Computed values

With r2SCAN+rVV10, we obtain for the (11-1) facet of Sr2C3 (No. 12) a surface energy σ of 0.8 J/m². With DFT (r2SCAN), we obtain for La3Co4Si2B2I (No. 119) a magnetization M of 0.0 μ_B/atom. With DFT (r2SCAN), we obtain for the (121) surface of GdScO3 (Pnma) an ionisation energy of 6.3 eV. With DFT (r2SCAN), we obtain for K2ZnZrSe3S (No. 8) an enthalpy of formation of -1.4 eV atom⁻¹. Calculations on CaLa2Al3O9 (No. 165) with DFT (r2SCAN) (remark: the magnetic order is undecided) yield a magnetization M of 0.1 μ_B/atom. Calculations on KMoN2 (No. 15) with r2SCAN+rVV10 yield a maximum magnetic moment on an individual atom of 0.23 Bohr magnetons, a saturation magnetic polarisation J_s of 0.00 T and a magnetic energy difference ΔE = E_other − E_FM (lowest-energy other order) of -20 meV per magnetic atom. With DFT (r2SCAN), we obtain for molybdenum sesquisulfide (Mo2S3) (No. 11) a bulk elastic modulus of 105 GPa. With DFT (r2SCAN), we obtain for the carbon interstitial in Er20Ru5RhPt54 (No. 79) a binding energy E_b of one inserted C atom of 2.10 eV and an excess volume of the cell with one added C atom over the pristine cell of 3.4 Å3.